Computed values

Task: estimate the r2SCAN with semicore states result for an O atom (bonded to 1 In and 2 Ga at 1.84 to 2.21 Å) in InGaZnO4 in the amorphous state (quenched structure 8, no defects) (remark: such values missed their lab check; a learned potential made the glass).
Answer: oxygen-17 quadrupolar coupling C_Q 6.27 MHz